compound & system & method & remark & result \\
\hline
α-cristobalite SiO2(101) with a single-silanol surface concentration of 4.9 × 10¹⁴ cm⁻² & reaction O-SiMe2Cl* + H2O → O-SiMe2(OH)* + HCl (co-reactant's ligand exchange; following O-H* + SiMe2Cl2 → O-SiMe2Cl* + HCl; the grafted Si is bonded to one O of the surface), cell area 1.63 nm² & transition-state theory on r2SCAN+rVV10 & this method missed its lab check on barriers; a higher saddle may lie on the way & log10 of the rate constant of crossing the barrier in s⁻¹ (from the adsorbed state, 300 °C) 2.0; log10 of the rate constant of crossing the barrier in s⁻¹ (from the adsorbed state, 400 °C) 3.3 \\
4H-silicon carbide & osmium replacing silicon (OsSi), 4H polytype, charge +1, spin 1/2, on the quasi-cubic site of Si, about Cs symmetry, nucleus: C with 3 Si at 1.90 to 1.91 Å and 1 Os at 1.98 Å, 1.98 Å from the atom with the most spin, mean of 3 alike & r2SCAN on HSE06 geometries & in a test radical the isotropic part was over 25% off the all-electron value & isotropic ¹³C hyperfine coupling a -4.71 MHz; axial ¹³C hyperfine coupling b (A∥ = a + 2b) 3.68 MHz \\